Simulation summary

The reaction O-H* + Ru(chd)(CO)3 → O-Ru(CO)3(chd·H)* (Ru(chd)(CO)3 = tricarbonyl(1,3-cyclohexadiene)ruthenium) on hydroxylated monoclinic ZrO2 (-111) surface with a bridging OH density of 4.5 nm⁻² (1.33 nm² periodic slab, gas held at 10 Pa) was studied in transition-state theory on HSE06-D3(BJ)//r2SCAN+rVV10 (remark: r2SCAN+rVV10 missed its lab check on sticking probabilities; a lower path may exist; the product can fall back, so it assumes a further step that takes 1 s; with estimated vibrations), where its log10 of the net rate per site in s⁻¹, ignoring competing reactions (150 °C) equals -17.7, its log10 of the net rate per site in s⁻¹, ignoring competing reactions (250 °C) equals -14.9, its log10 of the net rate per site in s⁻¹, ignoring competing reactions (350 °C) equals -13.5 and its log10 of the net rate per site in s⁻¹, ignoring competing reactions (450 °C) equals -13.7.
An antimony-for-boron substitution (Sb(B)) in c-BP (charge state +1, 1 unpaired electron, free-carrier scattering neglected) was studied in r2SCAN + T-matrix and Boltzmann transport (remark: this method missed its lab check on dopants that give free carriers; leaves out scattering by the defect's spin or reorientation; rough, as it's largely extrapolated to long waves), where its lattice thermal conductivity at 300 K (1e21 defects/cm³) equals 34.3 W/(m K).
Within ωB97M-V without VV10//ωB97X-D3(BJ), gaseous GeCl3(StBu) (name: (tert-butanethiolato)trichlorogermane) (remark: not checked against measurements) is found to have a mean static electronic polarizability of 21.2 Å³.
Within RPBE//rev-vdW-DF2, the loss of one O atom from adsorbed HCHO to the Ir(111) surface, leaving CH2* and O*, at a fluorine precoverage of 13.6 atoms per nm² (cell cross-section 1.03 nm^2) (remark: not checked against measurements) is found to have a reaction energy (each species adsorbed separately) of 1.63 eV.
Within harmonic transition-state theory on r2SCAN+rVV10//rev-vdW-DF2, the reaction Al(C2H5)(EtCp)* → Al(C2H5)* + (EtCp)* on Al/Ir-terminated IrAl(110) (remark: the same calculation in rev-vdW-DF2 missed its lab check on barriers) is found to have a log10 of the forward rate constant in s⁻¹ (200 °C) of 8.6, a log10 of the forward rate constant in s⁻¹ (300 °C) of 9.5, a log10 of the forward rate constant in s⁻¹ (400 °C) of 10.1 and a log10 of the backward rate constant in s⁻¹ (300 °C, per site at unit coverages) of 8.9.
An O atom (neighbours Ga at 1.98 Å (which has 4 O), Ga at 2.09 Å (4 O), In at 2.14 Å (6 O), In at 2.28 Å (5 O); 2.52 Å from the defect) at an O vacancy holding two H (charge 0; as two H on metals; the missing O was bonded to 1 In and 3 Ga; nearest metals Ga at 2.1 Å, Ga at 2.1 Å, In at 2.3 Å, Ga at 2.8 Å and In at 3.5 Å) in amorphous In-Ga oxide (In:Ga = 1:5) was studied in HSE06 on r2SCAN geometries (remark: such values missed their lab check; a learned potential made the glass), where its quadrupole coupling C_Q of ¹⁷O equals -2.28 MHz and its field-gradient asymmetry η equals 0.70.
Within DFT-r2SCAN, interstitial Cu at the Σ19 (331)[1-10] symmetric tilt grain boundary in diamond-cubic Si (most stable interstitial site, charge +1, one solute atom per 0.97 nm²) (remark: not checked against measurements; no finite-size charge correction) is found to have a segregation energy from an interstitial site in bulk Si (negative if bound) of -0.22 eV.
An O atom (bonded to 3 In and 1 Zn at 1.93 to 2.61 Å) in amorphous In-Ga-Zn oxide (In:Ga:Zn = 2:2:1) (defect-free, quenched sample 8) was studied in HSE06 on r2SCAN geometries (remark: such values missed their lab check; a learned potential made the glass), where its quadrupole coupling C_Q of ¹⁷O equals 2.32 MHz.
Within HISS, Cl on O's site in amorphous InGaZnO4 (at an O site originally bonded to Ga at 1.90 Å, Zn at 2.13 Å, In at 2.18 Å, In at 2.25 Å) (remark: a learned potential made the glass; not checked against measurements; one site in one model; includes a lasting rearrangement of the glass) is found to have a reaction energy of filling the O vacancy (negative if favourable) (from ½Cl2, charge 0 when empty and +1 when filled, Fermi level at the conduction band minimum) of -2.17 eV and a reaction energy of filling the O vacancy (negative if favourable) (from ½Cl2, charge +2 when empty and +1 when filled, Fermi level at the conduction band minimum) of -2.83 eV.
An added O atom (bonded to 1 Al at 1.83 Å and 4 Ti at 2.03 to 2.06 Å; 4.1 Å into the electrode from the electrode's outer plane) at interstitial O (4.1 Å into the electrode from the electrode's outer plane) in a stack of Ti3AlC(001)/m-HfO2(001)/Ti3AlC(001) stack was studied in r2SCAN ΔSCF (remark: atoms' shifts narrowly missed their lab check; one small model of the interface; the stack's own moments are left out; the shift's zero is unsure by a few tenths of an eV; includes this model's interface dipole), where its core-level O 1s binding-energy shift (relative to the mean line 3 to 5.5 Å from the metal in the monoclinic HfO2(001) without the defect) equals -0.10 eV.
An H atom (neighbours Ga at 1.59 Å (which has 3 O), Ga at 1.93 Å (4 O); nearest O at 2.26 and 2.42 Å) at an O vacancy holding one H (charge -1; as H on metal; the missing O was bonded to 3 Ga; nearest metals Ga at 1.3 Å, Ga at 1.8 Å, Ga at 2.5 Å, Ga at 3.0 Å and Ga at 3.1 Å) in am-Ga2O3 was studied in DFT-r2SCAN (remark: such values missed their lab check, which had only other elements; a learned potential made the glass; metals trap two of the electrons, and in HSE06 such forms are almost never as stable as charge +1), where its quadrupole coupling C_Q of ²H equals 0.071 MHz and its field-gradient asymmetry η equals 0.28.
Within HSE06-D3(BJ)//r2SCAN+rVV10, the ligand transfer F* + HCl → Cl* + HF, which hands Cl to a top Mg atom (originally bonded to 5 F) on MgF2 (110) (1.58 nm^2 surface supercell) (remark: not checked against measurements; the ligand ends on another atom) is found to have a reaction energy (from the separated reactants to the separated products) of 0.22 eV.
Within PBEsol + dilute-defect thermodynamics, a nickel-on-aluminum antisite (Ni(Al)) in Al3Ni5 in Cmmm (Al at 4j, with b > a) (remark: not checked against measurements) is found to have an effective formation energy at low temperature (stoichiometric crystal) of 1.04 eV.
heavily boron-doped Si3Ge (P-4m2) with 12.5% germanium-site substitution (1.5×10²¹ cm⁻³) (periodically doped ordered alloy, neutral impurities, r2SCAN cell parameters from before doping, excluding SOC) was studied in TASK on r2SCAN geometries (remark: the same calculation in HSE06 missed its lab check), where its optical effective mass (undoped host with as many holes in rigid bands) equals 0.344 m_e and its unscreened plasma energy (undoped host with as many holes in rigid bands) equals 2.46 eV.
the gas-phase reaction WBr5 + NH3 → WBr4(NH2) + HBr was studied in CCSD(T)//PBE0-D3(BJ) (remark: not checked against measurements; spin-orbit coupling is treated only roughly; the barrier from the reactants' complex may be much higher), where its activation enthalpy at 298 K (one step, from separated reactants) equals 27.6 kJ/mol.
Within scalar-relativistic CCSD(T), the N–Pb pair (neutral atoms, isolated) (lowest-energy state found, with respect to the isolated atoms) (remark: not checked against measurements) is found to have an interaction energy (0.3 Å apart) of 3671.0 eV, an interaction energy (0.35 Å apart) of 2479.3 eV, an interaction energy (0.4 Å apart) of 1740.2 eV, an interaction energy (0.45 Å apart) of 1258.2 eV, an interaction energy (0.5 Å apart) of 927.0 eV and an interaction energy (0.6 Å apart) of 520.0 eV.
Within PBEsol ΔSCF on r2SCAN+rVV10 geometries, a C atom (in C3H6O; bonded to O and 2 C, and to O of the surface) of reacted acetone (inserted into a surface Si-O bond) on F-terminated amorphous SiO2 (4.1 F nm⁻²) (areal coverage of 0.69 per square nanometer) (remark: its lab check passed, but had no case like this; one small patch, and a learned potential made the glass; the surface is metastable, as it has a lower form; other products may be lower) is found to have a core-level C 1s binding energy (from the vacuum level of the adsorbate-free surface, calibrated to one measured line) of 294.41 eV.
the gas-phase dissociation CH3I⁻ (in loosely held pieces) → CH3⁻ + I was studied in ωB97M-V//ωB97X-D3(BJ) (remark: not checked against measurements), where its dissociation energy at 0 K equals 2.98 eV.
the gas-phase reaction HfPh4 → HfPh3 + Ph was studied in a collision-limit estimate on r2SCAN-D4//PBE0-D3(BJ) (remark: not checked against measurements), where its log10 of an upper bound on the high-pressure rate constant in s⁻¹ (200 °C) equals -19.2, its log10 of an upper bound on the high-pressure rate constant in s⁻¹ (300 °C) equals -12.3 and its log10 of an upper bound on the high-pressure rate constant in s⁻¹ (400 °C) equals -7.5.
Within RPBE ΔSCF on r2SCAN+rVV10 geometries, a Co atom (bonded to 7 C, and to 4 Mo of the surface) of intact adsorbed CoCp2 on pristine molybdenum (110) substrate (areal coverage of 0.89 per square nanometer) (remark: not checked against measurements; partly dissociated, with a bond stretched by over 18%; less sure for a transition metal in a compound) is found to have a core-level Co 2p3/2 binding-energy shift (relative to Co bonded to 7 C in gaseous CoCp(CO)2, after adding the adsorbate-free surface's work function) of -3.33 eV.
One Kr atom in amorphous silicon oxycarbide with 9% C and no H (modelled as Si42C10O64) (at one cell's bottleneck, in a ring of 10 Si, 1 C and 9 O atoms, centred 2.31 Å from the nearest atom of the undisturbed glass, closest contact Kr to O 2.62 Å) was studied in rev-vdW-DF2 on r2SCAN+rVV10 geometries (remark: not checked against measurements; the glass is a bond-switching model), where its barrier to permeation (highest point of the easiest path through the glass, relative to the free gas) equals 1.50 eV and its barrier to diffusion (highest point of the easiest path through the glass, relative to the lowest site) equals 1.84 eV.
SiHMe3 adsorbed on Si0.5Ge0.5(100)-(2×1), with one Cl on each dimer atom (undissociated, 0.82 molecules/nm²) was studied in r2SCAN+rVV10 (remark: not checked against measurements; one random arrangement of the alloy), where its adsorption energy (negative if bound) equals -0.27 eV.
Within HSE06 on r2SCAN geometries, an O atom (neighbours In at 2.19 Å (which has 6 O), In at 2.25 Å (6 O), In at 2.32 Å (5 O), In at 2.35 Å (5 O); 2.6 Å from the defect) at an O vacancy (charge +1; the missing O was bonded to 3 In; nearest metals In at 1.8 Å, In at 2.3 Å, In at 2.7 Å, In at 3.8 Å and In at 3.9 Å) in a-InGaZnO (In:Ga:Zn = 4:1:1) (remark: a learned potential made the glass; it may ionize in a larger cell; this form is never the stable one in HSE06) is found to have a net s spin on the atom (in its PAW sphere) of 0.012 electrons and a net p spin on the atom (in its PAW sphere) of 0.062 electrons.
the reactant-side complex (gas-phase ligand exchange, RhCl3 + BH3 → RhHCl2 + BH2Cl) (multiplicity: singlet) was studied in ωB97X-D3(BJ), where its Rh-Cl distance (bond that the reaction breaks) equals 2.18 Å, its Rh-Cl Mayer bond order (bond that the reaction breaks) equals 1.09, its B-H distance (bond that the reaction breaks) equals 1.32 Å, its B-H Mayer bond order (bond that the reaction breaks) equals 0.58, its Rh-H distance (bond that the reaction forms) equals 1.72 Å and its Rh-H Mayer bond order (bond that the reaction forms) equals 0.33.